Compound, Case, Functional, Ru-Al bond length (min) [angstrom], Longest Ru–Al bond [angstrom], Shortest Ru–Ru bond [angstrom], Longest Ru–Ru bond length [angstrom], Distance from surface Ru to the bonded O atom of the adsorbate [angstrom], Distance from surface Ru to the bonded C atom of the adsorbate [angstrom]
bare RuAl(110) surface, "surface Ru atom (bonded to 6 Al and 4 Ru, and to O and C of the adsorbate; 0.1 Å above the adsorbate-free surface's top heavy atom; one of 2 alike) beside intact adsorbed CoCp(CO)2, θ = 1.00 nm⁻²", r²SCAN+rVV10, 2.56, 2.64, 2.93, 3.06, 2.25, 2.27